Relaxed structures from a DFT study of SiH3Cl adsorbed on Co/Si-terminated CoSi(100) precovered with 1.3 iPr-amd per nm²

They can include metastable forms and reference structures, such as a clean host or a free molecule. Learned potentials proposed many of the starting structures, and made any amorphous part.

A slab (C16ClCo64H37N4Si65), relaxed in rev-vdW-DF2 with the first 64 atoms held:
187
Lattice="12.4992 0 0 0 12.4992 0 0 0 30" pbc="T T F"
Co 0 2.219 6
Co 6.25 2.219 6
Co 3.125 5.344 6
Co 9.374 5.344 6
Co 0 8.469 6
Co 6.25 8.469 6
Co 3.125 11.594 6
Co 9.374 11.594 6
Si 0.983 0 6.055
Si 7.232 0 6.055
Si 4.107 3.125 6.055
Si 10.357 3.125 6.055
Si 0.983 6.25 6.055
Si 7.232 6.25 6.055
Si 4.107 9.374 6.055
Si 10.357 9.374 6.055
Si 4.687 0.58 6.874
Si 10.937 0.58 6.874
Co 2.468 1.562 6.929
Co 8.718 1.562 6.929
Si 1.562 3.704 6.874
Si 7.812 3.704 6.874
Co 5.593 4.687 6.929
Co 11.842 4.687 6.929
Si 4.687 6.829 6.874
Si 10.937 6.829 6.874
Co 2.468 7.812 6.929
Co 8.718 7.812 6.929
Si 1.562 9.954 6.874
Si 7.812 9.954 6.874
Co 5.593 10.937 6.929
Co 11.842 10.937 6.929
Co 4.687 2.468 8.21
Co 10.937 2.468 8.21
Co 1.562 5.593 8.21
Co 7.812 5.593 8.21
Co 4.687 8.718 8.21
Co 10.937 8.718 8.21
Co 1.562 11.842 8.21
Co 7.812 11.842 8.21
Si 0.58 1.562 8.264
Si 6.829 1.562 8.264
Si 3.704 4.687 8.264
Si 9.954 4.687 8.264
Si 0.58 7.812 8.264
Si 6.829 7.812 8.264
Si 3.704 10.937 8.264
Si 9.954 10.937 8.264
Co 5.344 0 9.139
Co 11.594 0 9.139
Si 3.125 0.983 9.084
Si 9.374 0.983 9.084
Co 2.219 3.125 9.139
Co 8.469 3.125 9.139
Si 0 4.107 9.084
Si 6.25 4.107 9.084
Co 5.344 6.25 9.139
Co 11.594 6.25 9.139
Si 3.125 7.232 9.084
Si 9.374 7.232 9.084
Co 2.219 9.374 9.139
Co 8.469 9.374 9.139
Si 0 10.357 9.084
Si 6.25 10.357 9.084
Co 0.013 2.215 10.427
Co 6.261 2.224 10.426
Co 3.141 5.348 10.425
Co 9.387 5.337 10.421
Co 0.013 8.464 10.427
Co 6.261 8.474 10.426
Co 3.141 11.598 10.425
Co 9.387 11.587 10.421
Si 0.99 0 10.495
Si 4.107 3.123 10.495
Si 10.358 3.123 10.491
Si 0.99 6.25 10.495
Si 7.231 6.245 10.483
Si 4.107 9.372 10.496
Si 10.359 9.372 10.491
Si 7.231 12.495 10.483
Si 4.703 0.565 11.332
Si 10.94 0.569 11.3
Co 2.493 1.525 11.334
Co 8.734 1.523 11.302
Si 1.571 3.709 11.286
Si 7.824 3.686 11.297
Co 5.592 4.689 11.343
Co 11.86 4.666 11.303
Si 4.703 6.814 11.333
Si 10.94 6.819 11.3
Co 2.492 7.775 11.334
Co 8.734 7.772 11.302
Si 7.824 9.936 11.297
Si 1.571 9.958 11.287
Co 5.592 10.939 11.343
Co 11.861 10.915 11.304
Co 4.701 2.466 12.604
Co 10.976 2.491 12.61
Co 1.626 5.635 12.62
Co 7.856 5.591 12.592
Co 4.701 8.715 12.604
Co 10.977 8.74 12.61
Co 7.857 11.841 12.592
Co 1.627 11.885 12.62
Si 6.834 1.515 12.804
Si 0.603 1.554 12.799
Si 0.603 7.803 12.8
Si 6.834 7.765 12.804
Si 3.738 4.689 12.859
Si 9.979 4.662 12.854
Si 3.739 10.939 12.86
Si 9.979 10.911 12.854
Co 8.454 3.048 13.4
Co 2.212 3.102 13.352
Si 0.1 4.078 13.445
Co 11.587 6.2 13.405
Co 8.453 9.297 13.4
Co 2.212 9.352 13.352
Si 0.102 10.328 13.447
Co 11.587 12.45 13.405
Si 9.471 0.93 13.462
Si 6.331 4.005 13.452
Si 9.471 7.179 13.463
Si 6.331 10.255 13.451
Si 3.246 0.929 13.625
Co 5.372 6.143 13.56
Si 3.245 7.179 13.626
Co 5.373 12.393 13.56
H 1.133 1.217 15.238
H 1.133 7.466 15.239
H 7.322 5.98 15.29
H 7.32 12.218 15.294
N 5.348 0.208 15.471
N 3.121 0.843 15.455
N 5.346 6.453 15.472
N 3.12 7.089 15.457
C 4.282 0.628 16.137
C 1.814 1.119 16.102
H 7.289 2.038 16.089
C 6.663 6.218 16.137
C 4.28 6.869 16.139
C 1.81 7.354 16.104
H 7.256 8.302 16.086
C 6.661 12.462 16.14
H 2.242 3.242 16.237
H 1.237 5.275 16.202
H 1.238 11.542 16.238
H 2.231 9.477 16.284
H 6.193 4.128 16.457
H 6.156 10.381 16.464
C 7.316 1.187 16.787
C 1.722 2.468 16.824
C 7.308 7.449 16.78
H 0.663 2.762 16.902
C 1.251 6.151 16.865
C 1.711 8.688 16.852
H 0.65 8.977 16.928
C 1.254 12.43 16.885
H 8.377 0.954 16.975
C 6.667 4.957 17.006
H 8.375 7.233 16.95
C 6.649 11.2 17.009
H 0.215 0.152 17.179
H 7.707 4.667 17.222
H 0.211 6.366 17.158
H 7.685 10.889 17.217
C 4.332 0.969 17.606
C 4.327 7.2 17.61
H 6.869 1.5 17.74
H 4.518 2.049 17.719
H 6.872 7.751 17.742
H 4.485 8.283 17.734
H 2.143 2.461 17.84
H 1.813 5.889 17.774
H 1.814 12.183 17.799
H 2.125 8.662 17.869
H 6.145 5.071 17.967
H 6.137 11.324 17.974
H 5.125 0.432 18.124
H 3.387 0.743 18.104
H 5.136 6.679 18.121
H 3.389 6.944 18.108
Cl 10.462 6.957 19.186
H 0.635 7.55 20.162
H 12.455 5.217 20.383
Si 12.018 6.632 20.509
H 11.529 6.906 21.885

A slab (C16ClCo64H37N4Si65), relaxed in rev-vdW-DF2 with the first 64 atoms held:
187
Lattice="12.4992 0 0 0 12.4992 0 0 0 30" pbc="T T F"
Co 0 2.219 6
Co 6.25 2.219 6
Co 3.125 5.344 6
Co 9.374 5.344 6
Co 0 8.469 6
Co 6.25 8.469 6
Co 3.125 11.594 6
Co 9.374 11.594 6
Si 0.983 0 6.055
Si 7.232 0 6.055
Si 4.107 3.125 6.055
Si 10.357 3.125 6.055
Si 0.983 6.25 6.055
Si 7.232 6.25 6.055
Si 4.107 9.374 6.055
Si 10.357 9.374 6.055
Si 4.687 0.58 6.874
Si 10.937 0.58 6.874
Co 2.468 1.562 6.929
Co 8.718 1.562 6.929
Si 1.562 3.704 6.874
Si 7.812 3.704 6.874
Co 5.593 4.687 6.929
Co 11.842 4.687 6.929
Si 4.687 6.829 6.874
Si 10.937 6.829 6.874
Co 2.468 7.812 6.929
Co 8.718 7.812 6.929
Si 1.562 9.954 6.874
Si 7.812 9.954 6.874
Co 5.593 10.937 6.929
Co 11.842 10.937 6.929
Co 4.687 2.468 8.21
Co 10.937 2.468 8.21
Co 1.562 5.593 8.21
Co 7.812 5.593 8.21
Co 4.687 8.718 8.21
Co 10.937 8.718 8.21
Co 1.562 11.842 8.21
Co 7.812 11.842 8.21
Si 0.58 1.562 8.264
Si 6.829 1.562 8.264
Si 3.704 4.687 8.264
Si 9.954 4.687 8.264
Si 0.58 7.812 8.264
Si 6.829 7.812 8.264
Si 3.704 10.937 8.264
Si 9.954 10.937 8.264
Co 5.344 0 9.139
Co 11.594 0 9.139
Si 3.125 0.983 9.084
Si 9.374 0.983 9.084
Co 2.219 3.125 9.139
Co 8.469 3.125 9.139
Si 0 4.107 9.084
Si 6.25 4.107 9.084
Co 5.344 6.25 9.139
Co 11.594 6.25 9.139
Si 3.125 7.232 9.084
Si 9.374 7.232 9.084
Co 2.219 9.374 9.139
Co 8.469 9.374 9.139
Si 0 10.357 9.084
Si 6.25 10.357 9.084
Co 0.014 2.224 10.43
Co 6.262 2.213 10.421
Co 3.137 5.347 10.426
Co 9.385 5.34 10.427
Co 0.013 8.473 10.43
Co 6.262 8.463 10.421
Co 3.137 11.596 10.425
Co 9.385 11.589 10.427
Si 7.233 0 10.49
Si 4.106 3.121 10.483
Si 10.366 3.125 10.498
Si 0.981 6.246 10.491
Si 7.233 6.249 10.49
Si 4.106 9.37 10.483
Si 10.366 9.374 10.498
Si 0.982 12.496 10.491
Si 4.701 0.559 11.294
Si 10.942 0.59 11.29
Co 8.733 1.548 11.299
Co 2.467 1.561 11.337
Si 1.583 3.686 11.333
Si 7.811 3.697 11.302
Co 5.607 4.647 11.302
Co 11.868 4.652 11.343
Si 4.701 6.808 11.294
Si 10.942 6.84 11.291
Co 2.467 7.81 11.337
Co 8.733 7.798 11.3
Si 1.583 9.935 11.332
Si 7.811 9.947 11.301
Co 5.607 10.897 11.302
Co 11.868 10.901 11.342
Co 4.732 2.463 12.59
Co 11.005 2.52 12.638
Co 1.58 5.589 12.598
Co 7.847 5.623 12.611
Co 4.732 8.712 12.589
Co 11.006 8.77 12.639
Co 1.58 11.839 12.596
Co 7.847 11.872 12.611
Si 3.712 4.628 12.822
Si 9.963 4.671 12.778
Si 3.712 10.878 12.822
Si 9.962 10.92 12.779
Si 6.852 1.541 12.855
Si 0.609 1.552 12.86
Si 0.609 7.802 12.86
Si 6.852 7.79 12.855
Si 3.21 0.863 13.434
Si 9.458 0.97 13.439
Co 8.455 3.085 13.415
Co 5.329 6.171 13.397
Co 11.563 6.218 13.356
Si 3.21 7.112 13.433
Si 9.459 7.22 13.44
Co 8.454 9.335 13.414
Co 5.329 12.421 13.397
Co 11.563 12.467 13.356
Si 6.34 4.057 13.468
Si 6.338 10.306 13.465
Co 2.26 2.991 13.563
Si 0.168 4.057 13.625
Co 2.26 9.241 13.562
Si 0.169 10.308 13.623
H 11.004 5.355 15.128
H 11.019 11.625 15.12
H 4.184 2.646 15.338
H 4.181 8.88 15.34
N 2.234 3.223 15.492
N 0.104 4.126 15.457
N 2.237 9.475 15.491
N 0.111 10.388 15.456
H 10.078 3.27 15.968
C 11.489 4.915 16.042
H 10.088 9.559 15.996
C 11.508 11.195 16.037
C 3.498 2.824 16.179
C 1.195 3.709 16.154
H 2.887 6.978 16.249
C 3.495 9.062 16.18
C 1.202 9.97 16.152
H 2.911 0.734 16.258
H 0.3 0.417 16.384
H 4.197 4.864 16.403
H 0.268 6.637 16.435
H 4.189 11.103 16.425
C 10.394 4.055 16.674
C 10.411 10.354 16.688
H 11.096 0.658 16.826
C 11.924 12.431 16.846
C 3.401 1.479 16.906
H 9.517 4.681 16.905
C 11.887 6.142 16.875
H 11.055 6.863 16.851
C 3.379 7.717 16.903
H 9.539 10.989 16.913
C 4.181 3.932 16.989
C 4.186 10.161 16.995
H 4.416 1.112 17.128
H 4.387 7.339 17.133
H 5.237 9.868 17.15
H 5.227 3.636 17.17
H 10.715 3.57 17.608
H 10.736 9.881 17.627
C 1.177 3.828 17.659
C 1.192 10.103 17.656
H 2.816 7.761 17.847
H 2.847 1.52 17.856
H 12.092 5.907 17.928
H 12.146 12.211 17.899
H 0.159 3.718 18.043
H 3.721 4.134 17.965
H 1.559 4.809 17.979
H 0.173 10.017 18.045
H 3.744 10.345 17.983
H 1.594 11.078 17.966
H 1.798 3.059 18.122
H 1.798 9.326 18.123
Cl 7.726 3.251 19.451
Si 7.565 3.928 21.399
H 7.592 5.414 21.387
H 6.283 3.436 21.968
H 8.712 3.396 22.18
